Computed values

## SrPbFeNbO6 in F-43m
DFT-PBEsol results
remark: not the ground state
softest optical mode frequency at q = 0 (negative if unstable): -125.0 cm-1

## Ti5C2N3 in P-6m2
DFT-PBEsol results
remark: doubtful
electrical resistivity at 300 K: 109 μΩ·cm

## thortveitite (Sc2Si2O7) in C2/m, +1% uniaxial strain along [001], other dimensions held
DFT-r2SCAN results
remark: without LO-TO splitting
ω_max(Γ): 1151 cm-1

## NiIn2 in Fm-3m
DFT (LDA) results
cell volume per atom: 18 Å3/atom

## SrCu3 in R-3m
PET-OMat-S (machine-learned potential) results
Voigt–Reuss–Hill shear modulus: 22.70 GPa
Young's modulus (Voigt–Reuss–Hill average): 59.64 GPa
elastic modulus C11: 123.4 GPa
elastic modulus C12: 58.12 GPa
elastic modulus C13: 16.00 GPa
elastic modulus C33: 79.99 GPa

## 3R-MoSe2, ε_biax = +2.4% in the (0001) plane, all other strains zero
r²SCAN+D3(BJ) results
strain energy E_s: 15.75 meV/atom
average in-plane stress (tensile positive): 5.096 GPa

## ScInAl2O6 in P-3m1
SevenNet-l3i5 (machine-learned potential) results
remark: without LO-TO splitting
ω_max(Γ): 737 cm-1

## Y2C in P-3m1
HSE03+SOC results
calculated electronic band gap: 0.0 eV
lab value: Y2C (R-3m): band gap 0 eV (metallic, no gap)

## IrRhHgGa in F-43m
DFT-PBEsol results
density of states within about 0.2 eV of the Fermi energy: 0.357 states/eV per atom
average electron speed at the Fermi level: 6.157 10⁵ m/s
Voigt–Reuss–Hill shear modulus: 30.97 GPa
Young's modulus (Voigt–Reuss–Hill average): 88.54 GPa
elastic modulus C11: 257.1 GPa
elastic modulus C12: 185.1 GPa

## NiGa2Se4 in I-42m
DFT (LDA) results
calculated electronic band gap: 0.0 eV

## Ca2MgO3 in Immm, at 3 GPa
DFT-PBEsol results
cell volume per atom: 12 Å3/atom

## ThNF in R-3m, (0001) biaxial strain, ε = +0.75%
SevenNet-0 (machine-learned potential) results
cell volume per atom: 16 Å3/atom

## tetragonal Ag2CdI4 in I-42m, (100) biaxial strain, ε = -2.4%
PET-OMat-S (machine-learned potential) results
softest optical mode frequency at q = 0 (negative if unstable): 27.13 cm-1

## Ga3Al2As5 in R3m
DFT-r2SCAN results
softest optical mode frequency at q = 0 (negative if unstable): 46.49 cm-1
mean phonon thermal conductivity κ_ph at a temperature of 300 K: 35.92 W/(m K)
basal-plane (⊥ c) lattice thermal conductivity at T = 300 K: 40.77 W/(m K)
isotopically pure lattice thermal conductivity κ_pure at 300 K, averaged over x, y and z: 36.55 W/(m K)

## Y2AgAuTe in P-6m2, at 1.5 GPa
MACE-MPA-0 (machine-learned potential) results
cell volume per atom: 26 Å3/atom

## IrZn2 in Fm-3m
optB88-vdW results
density of states within about 0.2 eV of the Fermi energy: 0.336 states/eV per atom
average electron speed at the Fermi level: 7.118 10⁵ m/s

## CuPtF6 in R-3
DFT-HSE06 results
magnetic moment per atom: 0.1 Bohr magnetons per atom

## SrTiSb in I4/mmm, (110) biaxial strain, ε = +0.5%
DFT-HSE06 results
calculated electronic band gap: 0.0 eV

## monoclinic CaGe2O5, uniaxial [010] strain of -3%, laterally clamped
DFT-r2SCAN results
remark: without LO-TO splitting
ω_max(Γ): 906 cm-1

## InBiO4 in P2/c
PET-OMAD-S (machine-learned potential) results
remark: without LO-TO splitting
ω_max(Γ): 633 cm-1

## HfIrCu in Cmcm, (010) biaxial strain, ε = -0.8%
PET-OMat-S (machine-learned potential) results
cell volume per atom: 16 Å3/atom

## NaGeO6I in P312, (0001) biaxial strain, ε = -1%
DFT-HSE06 results
softest optical mode frequency at q = 0 (negative if unstable): 147.2 cm-1

## In4NPAs2 in P3m1, +3% biaxial strain in the (10-10) plane, other dimensions held
DFT-r2SCAN results
⟨d_NN⟩: 2.469 Å
minimum first-shell distance around In: 2.193 Å
longest In–neighbour distance in the first coordination sphere: 2.726 Å

## Y3Zn2CdIn6 in C2/m
DFT (LDA) results
remark: doubtful: it includes the strain energy of another functional's geometry
energy relative to the composition-weighted average of YZnIn2 and YCdIn2 in their P4/mmm forms: 3.242 meV/atom

## Ag2SnPbBr6 in Cm, (001) biaxial strain, ε = +2%
B1WC results
calculated minimum direct energy gap: 3.676 eV

## Rb2MgCdF6 in Fm-3m, (001) biaxial strain, ε = +1.5%
SevenNet-l3i5 (machine-learned potential) results
strain energy E_s: 2.595 meV/atom
average in-plane stress (tensile positive): 1.685 GPa

## Zr4SnC2As in P-6m2
PET-OMAD-S (machine-learned potential) results
remark: without LO-TO splitting
ω_max(Γ): 548 cm-1

## TiMnRhPb in F-43m
SCAN results
remark: doubtful: the gap is so narrow that the bands may be crossed or inverted
calculated minimum direct energy gap: 0.481 eV

## CuZnHgBSe4 in I-4
MACE-MPA-0 (machine-learned potential) results
remark: without LO-TO splitting
ω_max(Γ): 492 cm-1

## Zr8Pt2AgAu in I4/mmm, (100) biaxial strain, ε = -1.6%
DFT-PBEsol results
density of states within about 0.4 eV of the Fermi energy: 0.656 states/eV per atom
strain energy E_s: 5.710 meV/atom
average in-plane stress (tensile positive): -2.918 GPa

## Rb2SeCl4IBr in I4mm
PET-OMat-S+D3(BJ) (machine-learned potential) results
largest normal-mode wavenumber at the simulation cell's Brillouin-zone center: 259.5 cm-1

## La4Zn4As3P in Imm2
DFT-HSE06 results
calculated electronic band gap: 0.0 eV